According to r2SCAN, Ge₂ScW [Pnma] has a magnetic moment per atom of 0.00 μB per atom.

According to r2SCAN+rVV10, O₂P [Pnma] has a magnetic moment per atom of 0.00 μB per atom.

At the r2SCAN level, Fe3N2S [Cc] shows a bulk elastic modulus of 127 GPa.

At the r2SCAN level, Co₃Ni₄ [Immm] shows a bulk elastic modulus of 223 GPa.

At the r2SCAN level, Fe₂Mn₂Si₅V₂ [Ibam] shows a magnetic moment per atom of 0.00 μB per atom.

According to r2SCAN+rVV10, MgNa₂Sc₂Te₅ [P3m1] has a magnetic moment per atom of 0.00 μB per atom.

At the r2SCAN level, Al₃O₇Pd₂ [C2/m] shows a ΔEf of -1.95 eV/atom.

At the r2SCAN level, Ir₂O₆V [P4₂/mnm] shows a volume of 10.4 Å^3/atom.

According to r2SCAN+rVV10, MoO₅Zr [P2₁2₁2₁] has a density of 4.86 g/cm³, a decomposition energy (negative if stable) of 76 meV atom⁻¹ and a cohesive energy Ec of 6.50 eV/atom.

According to r2SCAN+rVV10, CMgO₅Si [P2₁] has a volume of 10.4 Å^3/atom.

At the r2SCAN+rVV10 level, InNbRuS5 [Pm] shows a ΔEf of -0.87 eV/atom.

In the lab, NiSb2 (nisbite, Pnnm) shows a density of 8 g/cm³ (calculated from X-ray cell). At the r2SCAN+rVV10 level, marcasite-type NiSb₂ (spin-restricted) shows a density of 8.02 g/cm³, a cohesive energy Ec of 3.71 eV/atom and a total DOS at the Fermi energy of 0.41 per eV per atom.